Computed values

| Compound | Space group | Case | observed | Theory | Remark | Result |
|---|---|---|---|---|---|---|
| monoclinic Li2GaAlO4 | C2/m | +3% (001) biaxial strain | - | r²SCAN | - | volume 8.8 Å³ per atom |
| tetragonal MnFePtNi9 | P4mm | -1.6% (110) biaxial strain | - | GGA-PBE | - | magnetic moment 0.98 μB per atom |
| rhombohedral ordered In0.5Ga1.5O3 | R-3 | R-3-ordered, unlike-pair fraction 12% | In0.5Ga1.5O3 (alloy): band gap = 4.55 eV (PLD film) | PBE+D3(BJ) | - | calculated band gap 2.08 eV |
| trigonal GaAl2Sb3 | P3m1 | external pressure of 1 GPa | - | PET-OMat-S (machine-learned potential) | without LO-TO splitting | highest zone-center phonon 324 cm⁻¹ |
| cubic Pb2SnTiO6 | Fm-3m | external pressure of 3 GPa | - | r²SCAN | - | calculated smallest direct gap 3.147 eV |
| molybdenum diselenide | - | 2D form | - | LDA | - | lowest optical phonon at the zone centre (negative if imaginary) 170.3 cm⁻¹ |
| trigonal In3Ga2AlAs6 | P3m1 | - | - | GGA-PBEsol | - | formation energy -0.24 eV per atom |
| vanadium diselenide | - | 2D form, uniaxial Δa/a_0 = +1.5%, with a the shortest lattice vector | - | MACE-MPA-0 (machine-learned potential) | - | energy relative to the unstrained cell 1.257 meV/atom; uniaxial stress, positive in tension 0.817 N/m |